First-principles data

According to HSE06, O vacancy with added N near the amorphous HfO2/amorphous In2O3 interface (5.4 Å into the amorphous HfO2 from interface 1) (remark: one site in one model; includes a wider rearrangement of the stack; this method missed its lab check) has a (+3/+1) charge transition level above the a-In2O3 VBM of 1.54 eV and a (+1/-1) charge transition level above the a-In2O3 VBM of 1.88 eV.